| formula | case | theory | remark | result |
|---|---|---|---|---|
| vacancy-compensated Ca-doped Pca2₁ HfO2, Ca on 6.25% of cation sites and vacancies on 3.12% of O sites | (111) film under 0% biaxial strain, one quasirandom Hf30Ca2O62 supercell, lowest of the unconstrained polarization-reversal paths found, 32 f.u. reversed | HSE06 on r2SCAN+rVV10 geometries | not checked against measurements | energy barrier to polarisation reversal, ΔE_b 36.2 meV per formula unit |
| wurtzite GaN with Zn on 8.33% of the cation sites and Hf on 8.33% of the cation sites | (0001) film at -2% biaxial strain, one quasi-random Ga40Zn4Hf4N48 cell, uniform polarization reversal through the layered hexagonal structure | DFT-LDA | not checked against measurements | energy barrier to polarisation reversal, ΔE_b 559.3 meV per formula unit; ΔE between final and initial polarization states, E_final − E_initial, with dopants kept on their original sites 2.2 meV per formula unit; spontaneous polarisation along c, taken as half the switched charge 139.5 μC/cm2 |
| Ce-doped polar orthorhombic Hf0.5Zr0.5O2 (Pca2₁) with Ce on 6.25% of cation sites | (001) film under +3% biaxial strain, one quasirandom Hf15Zr15Ce2O64 supercell, lowest of the unconstrained polarization-reversal paths found, 32 f.u. reversed | DFT-LDA | not checked against measurements; the path passes a structure below both polar states; its saddle is one of uniform reversal | energy barrier to polarisation reversal, ΔE_b 11.2 meV per formula unit |
| wurtzite AlN with B on 16.7% of the cation sites and Lu on 16.7% of the cation sites | stress-free, one quasi-random Al32B8Lu8N48 cell, lowest unconstrained path found for polarization reversal in 48 formula units | r2SCAN+rVV10 | not checked against measurements | energy barrier to polarisation reversal, ΔE_b 38.0 meV per formula unit |
| polar orthorhombic (Pca21) Hf0.5Zr0.5O2 with Sr on 3.12% of the cation sites and compensating vacancies on 1.56% of the O sites | (111) film at 0% biaxial strain, one quasi-random Zr16Hf15SrO63 cell, uniform polarization reversal with the polar and spacer layers swapping roles | r²SCAN | not checked against measurements | energy barrier to polarisation reversal, ΔE_b 56.8 meV per formula unit; ΔE between final and initial polarization states, E_final − E_initial, with dopants kept on their original sites 19.0 meV per formula unit; spontaneous polarisation along c, taken as half the switched charge 47.3 μC/cm2 |
| vacancy-compensated Ba-doped Pca2₁ Hf0.5Zr0.5O2, Ba on 3.12% of cation sites and vacancies on 1.56% of O sites | +2% biaxially strained (001) film, disorder represented by a single Zr16Hf15BaO63 SQS, concerted polarization flip along the tetragonal pathway | r2SCAN+rVV10 | not checked against measurements; the tetragonal structure is no minimum here, so the path may pass by others | energy barrier to polarisation reversal, ΔE_b 51.4 meV per formula unit; ΔE between final and initial polarization states, E_final − E_initial, with dopants kept on their original sites 40.8 meV per formula unit; spontaneous polarisation along c, taken as half the switched charge 40.2 μC/cm2 |
| wurtzite GaN with Zn on 16.7% of the cation sites and Si on 16.7% of the cation sites | (0001) film at -2% biaxial strain, one quasi-random Ga32Zn8Si8N48 cell, uniform polarization reversal through the layered hexagonal structure | DFT-LDA | not checked against measurements | energy barrier to polarisation reversal, ΔE_b 638.9 meV per formula unit; ΔE between final and initial polarization states, E_final − E_initial, with dopants kept on their original sites 2.1 meV per formula unit; spontaneous polarisation along c, taken as half the switched charge 148.5 μC/cm2 |
| polar orthorhombic (Pca21) HfO2 with Be on 3.12% of the cation sites and compensating vacancies on 1.56% of the O sites | (001) film at -2% biaxial strain, one quasi-random Hf31BeO63 cell, lowest unconstrained path found for polarization reversal in 32 formula units | DFT-LDA | not checked against measurements; the path passes a structure below both polar states | energy barrier to polarisation reversal, ΔE_b 37.8 meV per formula unit |
| Hf0.5Zr0.5O2, polar orthorhombic phase (Pca21) | -3% biaxially strained (101) film, disorder represented by a single Hf16Zr16O64 SQS, concerted polarization flip via Pbcm as the oxygens pass between cations from one side of their plane to the other | r²SCAN | not checked against measurements | energy barrier to polarisation reversal, ΔE_b 125.1 meV per formula unit; spontaneous polarisation along c, taken as half the switched charge 66.5 μC/cm2 |
| Ti-doped polar orthorhombic HfO2 (Pca2₁) with Ti on 12.5% of cation sites | (001) film under 0% biaxial strain, one quasirandom Hf28Ti4O64 supercell, lowest of the unconstrained polarization-reversal paths found, 32 f.u. reversed | HSE06 on r2SCAN+rVV10 geometries | not checked against measurements; the path passes a structure below both polar states | energy barrier to polarisation reversal, ΔE_b 35.9 meV per formula unit |
| wurtzite AlN with Sr on 12.5% of the cation sites and Sn on 12.5% of the cation sites | stress-free, one quasi-random Al36Sr6Sn6N48 cell, uniform polarization reversal through the layered hexagonal structure | r2SCAN+rVV10 | not checked against measurements | energy barrier to polarisation reversal, ΔE_b 278.4 meV per formula unit; ΔE between final and initial polarization states, E_final − E_initial, with dopants kept on their original sites -15.7 meV per formula unit; spontaneous polarisation along c, taken as half the switched charge 122.2 μC/cm2 |
| Al- and Ta-codoped o-HfO2 (Pca2₁), Al at 6.25% and Ta at 6.25% of the cation sublattice | (001) film under 0% biaxial strain, one quasirandom Hf28Al2Ta2O64 supercell, lowest of the unconstrained polarization-reversal paths found, 32 f.u. reversed | GGA-PBEsol | not checked against measurements | energy barrier to polarisation reversal, ΔE_b 43.9 meV per formula unit |